Computed values

Crystal & Space group & Method & Electron–phonon coupling constant times mean square phonon energy (r2SCAN, including any spin–orbit correction) [meV²] & ω_ln [meV] \\
\hline
Li3Sc5Se8 & R-3m, No. 166 & r2SCAN & 107 & 19.1 \\